Calculated properties

When a surface Ru atom (bonded to H, 6 Al and 4 Ru; level with the adsorbate-free surface's top heavy atom; one of 2 alike) beside intact adsorbed ZrCp(NMe2)3 on clean RuAl(110) slab (coverage 1.00 per nm²) is calculated with RPBE ΔSCF on r2SCAN+rVV10 geometries (remark: its lab check passed, but had no case like this), the Ru 3d5/2 CLS relative to the substrate component is -0.15 eV.